{"formula": "nitrided SiO2 on the polar faces of 4H-SiC", "case": "O atom (bonded to 3 Si at 1.82 to 1.86 Å; 4.2 Å from the defect's centre; 1.0 Å into the amorphous SiO2 from the interface at the Si face (0001) of 4H-SiC) at an O vacancy (charge +2; 3.0 Å into the amorphous SiO2 from the interface at the Si face (0001) of 4H-SiC) in a stack", "xc": "PBEsol ΔSCF on HSE06 geometries", "remark": "atoms' shifts narrowly missed their lab check; one small model of the interface; not converged with the cell's size", "O 1s CLS vs. the same atom with the defect absent [eV]": 2.46, "initial-state contribution to the O 1s core-level shift relative to the same atom without the defect [eV]": 2.88}
{"formula": "aqueous cleavage of the Si-O bond of Si(OH)2-O in the ring Si(OH)2O(SiH2O)2 (a cluster model of strained SiO2) by water (helped by H3PO4)", "case": "3 extra explicit H2O, [etchant] = 1 M, associative pathway", "xc": "r²SCAN-D4/SMD//B3LYP-D4", "remark": "this method missed its lab check; the change with temperature is unreliable", "log10 of the Eyring rate constant per bond (s⁻¹) at 80 °C and 1 M etchant": 1.2, "log10 of the Eyring rate constant per bond (s⁻¹) at 160 °C and 1 M etchant": 1.4}
{"formula": "amorphous Ti₃₅Al₁₅N₅₀ with one Ti atom replaced by W", "case": "mean across local environments, one per site", "xc": "PBEsol on r²SCAN geometries", "remark": "not checked against measurements; a learned potential made the glass; sites were chosen for an easy hop of the host's atom", "ΔE‡ for the hop into a neighboring Ti vacancy [eV]": 0.74}
{"formula": "hydrogen interstitial (H_i) in amorphous In-Ga oxide with In:Ga = 1:2", "case": "H attached to In (1.81 Å) and a second In (1.86 Å), 2.28 Å from the closest O, charge state q = -1", "xc": "r2SCAN meta-GGA", "remark": "a learned potential made the glass; this method's wavenumbers just missed their lab check", "maximum harmonic vibrational wavenumber of H [cm⁻¹]": 1658, "Bader net charge on hydrogen [e]": -0.42}
{"formula": "Ni in place of one Si atom in the top plane of the Ni/Si-terminated NiSi(111) surface", "case": "off-site relaxation of Ni, indices for a cell with b < a < c", "xc": "rev-vdW-DF2", "remark": "this method missed its lab check on pure metals; a host atom moved far off its site", "substitution energy relative to bulk Si and ferromagnetic bulk Ni [eV]": 0.84, "solute segregation energy (zero at the corresponding site 4.9 Å deep, negative where this site is more stable) [eV]": -0.61}
{"formula": "decomposition of surface-bound CH₂CHO to surface-bound CHCHO and hydrogen adatom on W(110)", "xc": "rev-vdW-DF2", "remark": "not checked against measurements", "reaction energy relative to isolated adsorbed species, without coadsorbate interactions [eV]": -0.54}
{"formula": "rupture of the Zr–N linkage of Zr(OH)₃-NHZr(OH)₃, a molecular model of the oxidised zirconium nitride surface, by the F⁻ anion in aqueous medium", "case": "pathway with the entering group first bound to the metal, at 1 M etchant with 3 more explicit waters", "xc": "r²SCAN-D4/SMD//B3LYP-D4", "remark": "this method missed its lab check; includes the metal's uptake of water; the metal may hold too few waters; forms with a further bridge, which can be much lower, were left out", "Gibbs free energy of the reactant complex relative to the separated reactants at 25 °C [kJ/mol]": -121.5, "Gibbs free energy of the first transition state (Zr-F bond formation) relative to the separated reactants at 25 °C [kJ/mol]": -104.5, "G(intermediate) − G(separated reactants) at 25 °C (bond intact, new non-aqua ligand on the metal) [kJ/mol]": -161.0, "ΔG_TS2 relative to the free reactants (Zr-N breaking, T = 25 °C) [kJ/mol]": -110.3, "ΔGPC relative to isolated reactants (T = 25 °C) [kJ/mol]": -196.6}
{"formula": "am-InGaZnO₄", "case": "Ga atom (bonded to 4 O; 3.91 Å from the defect) at an O vacancy holding one H (charge -1; as H on metal; the missing O was bonded to 2 Ga and 1 Zn; nearest metals Ga at 1.9 Å, Zn at 2.1 Å, Ga at 2.7 Å, Ga at 3.1 Å and Zn at 3.4 Å)", "xc": "r2SCAN meta-GGA", "remark": "such values missed their lab check; a learned potential made the glass; it may ionize in a larger cell; metals trap two of the electrons, and in HSE06 such forms are almost never as stable as charge +1", "quadrupole interaction constant C_Q of the ⁷¹Ga nucleus [MHz]": -11.7, "asymmetry ηQ of the quadrupole coupling tensor": 0.18}
{"formula": "pristine (100) surface of TiN", "case": "reaction [C2H3O2]* + Ru(chd)(CO)3 → [C2H3O2]Ru(chd)(CO)2* + CO (Ru(chd)(CO)3 = tricarbonyl(1,3-cyclohexadiene)ruthenium) at a full inhibitor layer of acetic acid (bound by AcOH → C2H3O2* + ½ H2; 5.6 per nm²), lateral cell area: 1.78 nm²", "xc": "r²SCAN+rVV10", "remark": "not checked against measurements; from a constrained structure, not a true saddle; its electronic state is in doubt", "activation barrier relative to the adsorbed state [eV]": 4.09}
{"formula": "a rearranged form of amorphous SiO2 with F, after replacing 2.1 O per nm² by 2 F each", "case": "1.45 nm² cell", "xc": "HSE06//r²SCAN+rVV10", "remark": "one patch of a glass that a learned potential made", "change in the vacuum level from the unmodified surface, with potentials aligned deep in the slab [eV]": 0.06}
{"formula": "polar Pca2₁ phase of Hf₀.₅Zr₀.₅O₂ with 6.25 cat.% Y and compensating vacancies on 1.56% of O sites", "case": "(111) film, +1% biaxial strain, one Hf₁₅Zr₁₅Y₂O₆₃ SQS", "xc": "r²SCAN+rVV10", "average dynamical charge of Y, Born (transverse) [e]": 3.96, "average dynamical charge of Hf, Born (transverse) [e]": 5.21, "average dynamical charge of Zr, Born (transverse) [e]": 5.29, "average dynamical charge of O, Born (transverse) [e]": -2.63}
{"formula": "gaseous RhMeCl2⁺", "case": "doublet, cation of: dichloro(methyl)rhodium", "xc": "r²SCAN-D4//ωB97X-D3(BJ)", "remark": "a ground state's spin is unsure", "E_elec(S = 3/2) − E_elec(S = 1/2) [eV]": -0.15}
{"formula": "Si₃₂P₄O₇₄ supercell representing PSG with Si/P = 8", "case": "reaction P-O + NH3 → P-NH2 + H-O of one molecule with one P-O bond, single 1.59 Å bond picked for low TS energy, attacked P 4-fold coordinated by O, leaving O 2-fold coordinated by P, bond angle at that O 132°", "xc": "PBE0-D3(BJ) on r²SCAN+rVV10 geometries", "remark": "the same calculation in r2SCAN+rVV10 missed its lab check on reaction energies; the glass is a bond-switching model", "energy of reaction from the separated gas molecule and glass, negative when energetically favored [eV]": -0.05}
{"formula": "β-Ga₂O₃", "sg": "C2/m", "case": "vacant gallium site, charge -2, spin 1/2, on the Ga site with 4 O at a mean 1.84 Å, about Cs symmetry, nucleus: Ga with 6 O at 1.91 to 2.11 Å, 1.98 Å from the atom with the most spin, mean of 2 alike", "xc": "HSE06 hybrid DFT", "remark": "the state is in doubt; the isotropic part lacks core polarization", "isotropic hf interaction constant a of ⁶⁹Ga [MHz]": -83.9, "b(⁶⁹Ga) (axial hf term, A∥ = a + 2b) [MHz]": -0.69}
{"formula": "the gas-phase reaction BiH2(OMe) → BiH3 + HCHO", "xc": "transition-state theory on ωB97M-V//PBE0-D3(BJ)", "remark": "not checked against measurements", "log10 k∞ (s⁻¹) at 200 °C": -10.6, "log10 k∞ (s⁻¹) at 300 °C": -6.4, "log10 k∞ (s⁻¹) at 400 °C": -3.5}
{"formula": "bare Ru(0001)", "case": "tetrakis(dimethylamido)hafnium adsorbed on a full inhibitor layer of benzenethiol (bound by PhSH → C6H5* + S* + ½ H2; 1.9 per nm²), less one molecule per cell,, 1.57 nm² cell", "xc": "r²SCAN+rVV10", "remark": "not checked against measurements", "molecular ΔE_ads (negative for binding) [eV]": -1.79}